Within DFT (r2SCAN), MoSrBa₂O₆ (space group #14) is found to have a ρ of 5.83 g/cm^3, a formation energy ΔE_cp relative to the most competing phases of -17 meV/atom and a cohesive energy (E_coh) of 5.71 eV/atom.
HgCd7Te8 (space group F-43m) was studied in r2SCAN+rVV10, where its ρ equals 6.02 g/cm^3, its formation energy ΔE_cp relative to the most competing phases equals 2 meV/atom and its cohesive energy (E_coh) equals 2.35 eV/atom.